First-principles data

At the hybrid DFT (HSE06) level, TiAu4 (Pnma) (+0.75% biaxial strain in the (001) plane) shows a density of states N(E) averaged over approximately EF ± 0.4 eV of 0.312 states/eV per atom, a strain energy per atom of 1.520 meV/atom and an average in-plane normal stress (+ tensile, − compressive) of 1.915 GPa. At the DFT-LDA level, Hf4Au4BiSb3 (Fmm2) shows a density of states N(E) averaged over approximately EF ± 0.4 eV of 0.495 states/eV per atom. At the DFT (PBEsol) level, Fe2AlGe (P4/mmm) (P4/mmm order with 67% unlike pairs) shows a density of states N(E) averaged over approximately EF ± 0.4 eV of 0.904 states/eV per atom, a largest single-site spin moment (m_max) of 0.013 μB and a spin polarisation of the electronic states near the Fermi level of -2.82 %. At the DFT (r2SCAN) level, BrCl2Cu3Te6 (No. 1) (fixed Au3Te6BrCl2 cell) shows a density of states N(E) averaged over approximately EF ± 0.4 eV of 0.252 states/eV per atom.